First-principles data

Crystal, Symmetry, Case, Theory, Remark, Result
trinickel aluminide, Pm-3m, "random substitution of aluminum by nickel, defect concentration 12% on the Al sublattice, 2.9 per 100 sites overall, FM starting configuration, frozen lattice, orientationally averaged", LDA + Kubo-Greenwood on PBEsol geometries, "the extrapolation to zero broadening is over 20% unsure; spin-orbit coupling, which is left out, would probably raise it; functionals differ widely on it; any ferromagnetism of this host is weak, and may not be real", residual resistivity ρ_↑ of the spin channel parallel to the initial magnetic moments 82 uOhm cm; spin-down residual resistivity (spin antiparallel to the initial moments) 82 uOhm cm
indium gallium zinc oxide, R3m, "strontium substitutional on indium (Sr_In), ordered structure, charge state -1, phonon-carrier scattering neglected, defect concentration 1×10²⁰ cm⁻³, directionally averaged", r2SCAN + T-matrix and Boltzmann transport, "this method missed its lab check on dopants that give free carriers; the defect's scattering is probably a little low; the real, disordered material conducts heat much less well", lattice thermal conductivity at 300 K with defect scattering from force-constant changes only 21.9 W m-1 K-1